Simulation summary

Crystal  Symmetry  System  Functional  Remark  Result
IrCuAl  Imma, #74  -  LDA  doubtful: it includes the strain energy of another functional's geometry  heat of formation -0.19 eV/atom
ZnIn2GeO6  P4/mmm, #123  -  r²SCAN  -  heat of formation -1.18 eV/atom
Nb6Cr  C2/m, #12  (010) plane strained biaxially by +1%  r²SCAN  -  atomic volume 17.2 Å3/atom
Sn4Zn3PbSe2Te6  Pm, #6  -  r²SCAN  doubtful: it includes the strain energy of another functional's geometry  heat of formation -0.32 eV/atom
Sc3CoPt2  P4/mmm, #123  -  GGA-PBEsol  -  theoretical bandgap energy 0.00 eV
CBrN  R3m, #160  -  rVV10  -  bulk modulus B 14 GPa
Ag2ZnSnSe2Te2  C2  -  PET-OMat-S (machine-learned potential)  -  atomic volume 30.1 Å3/atom
MnFeCo3Pd3  P4mm  on the lattice of MnFeCo3Ni3  GGA-PBEsol  -  total magnetic moment per atom 1.02 Bohr magnetons per atom
MoAgCl6  R-3  -  GGA-PBEsol  without LO-TO splitting  highest optical phonon frequency at Γ 355 cm-1
W4Ir2PtAg  Pmm2, #25  (001) plane strained biaxially by +1%  r²SCAN  -  cell length a 2.791 angstrom; lattice parameter b 4.533 angstrom; unit-cell edge length c 9.780 angstrom; crystal density 19.09 g/cm3; mean nearest-neighbour distance 2.773 angstrom; shortest Ir–neighbor distance in the first coordination shell 2.753 angstrom
Co4P4Se3S  R3, #146  -  HSEsol  -  theoretical bandgap energy 1.69 eV
NaCd2InSe4  I-42m  -  evGW@r2SCAN  -  theoretical direct band gap 2.312 eV